Computed values

Crystal & Space group & System & lab value & Functional & Bulk modulus [GPa] \\
\hline
Nb$_2$CrFe$_3$ & P6$_3$/mmc, no. 194 & - & - & GGA-PBEsol & 248 \\
MgSc2Ru & P4/mmm & - & - & LDA & 78 \\
CdHg$_2$Zn$_2$Te$_5$ & R3m, no. 160 & - & - & GGA-PBEsol & 44 \\
gallium(III) arsenide & P6$_3$/mmc, no. 194 & cell parameters taken from AlAs & unstrained GaAs (F-43m): bulk modulus = 75.5 GPa (300 K, adiabatic) & BLYP & 77 \\
YTaBi$_2$O$_8$ & Immm, no. 71 & - & - & GGA-PBEsol & 151 \\
Ti$_5$Mn$_4$Co & P4/mmm, no. 123 & - & - & PET-OMat-S (machine-learned potential) & 161 \\
Zr2TaCu3 & P4/mmm & - & - & EAM (force field) & 123 \\
VCu$_3$ & Pmmn, no. 59 & - & - & HSE & 163 \\